At the PBEsol level, Sn5PbS4Se2 (Amm2) shows a calculated density of 6.041 g/cm³, a ⟨dNN⟩ of 2.859 Å, an a of 5.849 Å, a b of 5.852 Å, a length of lattice vector c of 17.46 Å and an avg. distance from Pb to its 6 NNs of 2.942 Å. According to PBEsol, Al5In2GaAs8 (I-4m2) has a calculated density of 4.465 g/cm³, a ⟨dNN⟩ of 2.483 Å, an a of 8.168 Å, a length of lattice vector c of 11.53 Å, an avg. distance from Ga to its 4 NNs of 2.469 Å and an avg. distance from Al to its 4 NNs of 2.467 Å. At the PBEsol level, Pb2Si4C3Ge3 (Cm) shows a calculated density of 6.490 g/cm³, a ⟨dNN⟩ of 2.131 Å, an a of 16.50 Å, a b of 3.164 Å, a length of lattice vector c of 8.572 Å and a β (conventional cell) of 116.8 degrees. According to PBE, ScAlBr6 (R-3) has a calculated density of 4.072 g/cm³, a ⟨dNN⟩ of 2.556 Å, an a of 6.625 Å, a length of lattice vector c of 17.75 Å and an avg. distance from Br to its 2 NNs of 2.609 Å. At the PBEsol level, TaMo3 (Fm-3m) shows a calculated density of 12.30 g/cm³, a ⟨dNN⟩ of 2.739 Å, an a of 6.326 Å, an avg. distance from Mo to its 8 NNs of 2.739 Å and an avg. distance from Ta to its 8 NNs of 2.739 Å. At the PBEsol level, Au2Ag5PdIn2 (Pm) shows a calculated density of 12.03 g/cm³, a ⟨dNN⟩ of 2.811 Å, an a of 5.102 Å, a b of 2.977 Å, a length of lattice vector c of 11.65 Å and a β (conventional cell) of 97.99 degrees. At the PBEsol level, Al3GaSb4 (P-43m) shows a calculated density of 4.540 g/cm³, a ⟨dNN⟩ of 2.661 Å, an a of 6.155 Å, an avg. distance from Ga to its 4 NNs of 2.657 Å and an avg. distance from Al to its 4 NNs of 2.668 Å. According to PBE, CdMg2O3 (Cm) has a calculated density of 4.239 g/cm³, a ⟨dNN⟩ of 2.025 Å, an a of 12.37 Å, a b of 3.389 Å, a length of lattice vector c of 8.025 Å and a β (conventional cell) of 103.2 degrees. According to PBE, Al3AsN2 (Cmc2_1) has a calculated density of 3.698 g/cm³, a ⟨dNN⟩ of 2.015 Å, an a of 10.39 Å, a b of 5.862 Å, a length of lattice vector c of 5.425 Å and an avg. distance from As to its 4 NNs of 2.459 Å. At the rVV10 level, Ge4S2TeSe (Pm) shows a calculated density of 4.654 g/cm³, a ⟨dNN⟩ of 2.538 Å, an a of 4.590 Å, a b of 3.923 Å, a length of lattice vector c of 11.12 Å and a β (conventional cell) of 91.01 degrees. At the PBEsol level, Na2MgSeS (I212121) shows a calculated density of 2.312 g/cm³, a ⟨dNN⟩ of 2.654 Å, an a of 6.315 Å, a b of 6.330 Å, a length of lattice vector c of 13.03 Å and an avg. distance from Se to its 6 NNs of 2.784 Å. According to PBEsol, Fe6Ni2As3P (Pm) has a calculated density of 8.461 g/cm³, a ⟨dNN⟩ of 2.248 Å, an a of 5.720 Å, a b of 3.607 Å, a length of lattice vector c of 6.736 Å and a β (conventional cell) of 90.12 degrees.